{"compound": "Ca1 N2 Sn1", "space_group": "Pna2_1, orthorhombic", "system": "neutral nitrogen vacancy (V_N), N-rich", "method": "r2SCAN+rVV10", "defect formation energy [eV]": 1.77}
{"compound": "Zn2VO4", "space_group": "Imma", "system": "neutral O vacancy, O-rich", "method": "r²SCAN", "defect formation energy [eV]": 4.14}
{"compound": "Y2AgS", "space_group": "Cmcm", "system": "neutral Y vacancy, Y-rich", "method": "r2SCAN+rVV10", "defect formation energy [eV]": 2.29}
{"compound": "Co2 Li1 Ni5", "space_group": "P4/mmm, tetragonal", "system": "neutral nickel vacancy (V_Ni), Ni-rich", "method": "r²SCAN", "defect formation energy [eV]": 1.41}
{"compound": "Cu2In2SeS3", "space_group": "C2", "system": "neutral S vacancy, S-rich", "method": "r²SCAN", "defect formation energy [eV]": 2.21}
{"compound": "In2 Sn1 Te1", "space_group": "I-42d, tetragonal", "system": "neutral indium vacancy (V_In), In-rich", "method": "r2SCAN+rVV10", "defect formation energy [eV]": 1.45}
{"compound": "Ni1 O3 Si1", "space_group": "C2/c, monoclinic", "system": "neutral oxygen vacancy (V_O), O-rich", "method": "r²SCAN", "defect formation energy [eV]": 5.32}
{"compound": "Rb2 S7 Sb4", "space_group": "P2_1/c, monoclinic", "system": "neutral sulfur vacancy (V_S), S-rich", "method": "r²SCAN", "defect formation energy [eV]": 1.24}
{"compound": "O4 Pd3 Sr1", "space_group": "Pm-3n, cubic", "system": "neutral oxygen vacancy (V_O), O-rich", "method": "r²SCAN", "defect formation energy [eV]": 3.50}
{"compound": "Mg2 N3 Nb1", "space_group": "P2_1/c, monoclinic", "system": "neutral nitrogen vacancy (V_N), N-rich", "method": "r²SCAN", "defect formation energy [eV]": 3.32}
{"compound": "Ge2 N2 O1", "space_group": "Cmc2_1, orthorhombic", "system": "neutral nitrogen vacancy (V_N), N-rich", "method": "r²SCAN", "defect formation energy [eV]": 3.12}
{"compound": "Ba3 La1 O4", "space_group": "R-3m, rhombohedral", "system": "neutral oxygen vacancy (V_O), O-rich", "method": "r²SCAN", "defect formation energy [eV]": 6.55}
{"compound": "Co1 N3 Pr2", "space_group": "Immm, orthorhombic", "system": "neutral nitrogen vacancy (V_N), N-rich", "method": "r2SCAN+rVV10", "defect formation energy [eV]": 0.26}
{"compound": "Cu2PdTe6", "space_group": "P-31m", "system": "neutral Cu vacancy, Cu-rich", "method": "r2SCAN+rVV10", "defect formation energy [eV]": 0.85}
{"compound": "Bi8 Se7", "space_group": "P-3m1, trigonal", "system": "neutral selenium vacancy (V_Se), Se-rich", "method": "r2SCAN+rVV10", "defect formation energy [eV]": 1.99}
{"compound": "Bi1 Nb1 O4", "space_group": "Pnna, orthorhombic", "system": "neutral oxygen vacancy (V_O), O-rich", "method": "r²SCAN", "defect formation energy [eV]": 4.29}